When an H on metal at an O vacancy holding two H (charge +2) in amorphous InGaZnO4 is calculated with LAK on r2SCAN geometries (remark: such values missed their lab check, which had only other elements; a learned potential made the glass; some sites aren't minima in HSE06; some sites include a lasting rearrangement of the glass), the absolute ²H quadrupole coupling constant C_Q, averaged over 15 sites is 0.055 MHz, the smallest absolute ²H quadrupole coupling constant C_Q among 15 sites is 0.026 MHz, the upper end of the range of ²H C_Q magnitudes at 15 sites is 0.075 MHz, the variability (1 SD) in the magnitude of the ²H QCC (C_Q) across 15 sites is 0.013 MHz, the size of the quadrupole coupling C_Q of ²H (mean over the 4 sites where it's bonded to 2 In) is 0.049 MHz and the size of the quadrupole coupling C_Q of ²H (mean over the 4 sites where it's bonded to 1 In and 1 Ga) is 0.059 MHz.